[hybrid DFT (HSE06)] tetragonal HfTe2 (I-42d, #122): computed electronic band gap = 1.52 eV
[DFT (PBEsol)] tetragonal NiRu3 (P4/mmm, #123): computed electronic band gap = 0.00 eV